DFT results

Ba2Ag4Zn3In [P-4m2, tetragonal] | r2SCAN meta-GGA | ΔH_f: -0.23 eV/atom
Pt3AuBe2 [P4/mmm, tetragonal] | r2SCAN meta-GGA | number of electrons in occupied 5d states per Pt atom: 9.0 | platinum 5d band centre (filled states only, Fermi level at zero): -3.70 eV | number of electrons in occupied 5d states per Au atom: 9.7 | gold 5d band centre (filled states only, Fermi level at zero): -4.20 eV
Cs2H2As2O7 [C2/c, monoclinic] | r2SCAN meta-GGA | density-of-states mass of conduction electrons: 0.54 m_0 | effective DOS N_c (T = 300 K): 9.9e+18 cm^-3 | spacing of the two lowest CBs: 0.69 eV | effective mass of a hole (m*_h): 8.7 m_0 | hole DOS effective mass: 7.7 m_0 | effective density of states at the valence band edge at 300 K: 5.3e+20 cm^-3
Ir2Pt [P-3m1, trigonal] | r2SCAN meta-GGA | Ir–Ir nearest-neighbor distance: 2.66 Å | Pt–Pt nearest-neighbor distance: 2.74 Å
Pd2CrTe6 [C2/m, monoclinic] | r2SCAN+rVV10 | free-carrier plasma frequency: 2.59 eV | RMS Fermi velocity: 4.62 ×10⁵ m/s | λ × ρ_0: 36.5 ×10⁻¹⁶ Ω m² | lowest free-carrier plasma energy: 2.13 eV | largest principal value of ω_p: 3.09 eV | figure of merit ρλ along the optimal transport axis: 26.9 ×10⁻¹⁶ Ω m²
CsHgGa2Br8 [R-3, rhombohedral] | r2SCAN+rVV10 | density-of-states mass of conduction electrons: 4.0 m_0 | effective DOS N_c (T = 300 K): 2e+20 cm^-3 | separation between the lowest conduction band and the next one of the same spin: 2.12 eV | effective mass of a hole (m*_h): 7.1 m_0 | hole DOS effective mass: 7.8 m_0 | effective density of states at the valence band edge at 300 K: 5.5e+20 cm^-3
Y3MgRhIr2Sn2 [Amm2, orthorhombic] | r2SCAN meta-GGA (remark: metallic, and in good metals electrons carry most of the heat) | K/μ: 3.28 | speed of longitudinal sound waves: 4.19 km/s | shear wave velocity: 1.95 km/s | average speed of sound: 2.20 km/s | characteristic Debye temperature Θ: 237 K | lower limit of lattice thermal conductivity: 0.59 W/(m K)
BaRhSi2 [Cmcm, orthorhombic] | r2SCAN meta-GGA | unscreened free-electron (Drude) plasma energy: 4.12 eV | smallest principal value of unscreened ħω_p: 2.51 eV | lowest plasmon frequency: 12.87 eV | −ε′/ε″ (633 nm): 0.08 | solar absorptance α_s (opaque): 49 % | luminous transmittance T_lum for a 10 nm thin film: 45 %
AgCuF3 [I4/mmm, tetragonal] | r2SCAN meta-GGA | net spin moment: 0.00 Bohr magnetons per atom
V2CAs [P6_3/mmc, hexagonal] | r2SCAN meta-GGA | unscreened free-electron (Drude) plasma energy: 4.08 eV | smallest principal value of unscreened ħω_p: 3.71 eV | −ε′/ε″ (633 nm): 0.11 | solar absorptance α_s (opaque): 43 % | luminous transmittance T_lum for a 10 nm thin film: 28 % | absorptive part ε_2 of the interband dielectric function averaged from 800 to 2500 nm: 44
Hg2F5 [P-1] | r2SCAN shifted to the HSE06 gap | n(589 nm) at 13° from the b axis: 1.42 | refractive index at 589 nm at 51° to the c axis: 1.98 | refractive index for 589 nm light polarised at an angle of 30° to the a-axis: 3.23
ZrRhPd [Cm] | r2SCAN meta-GGA | computed band gap: 0.00 eV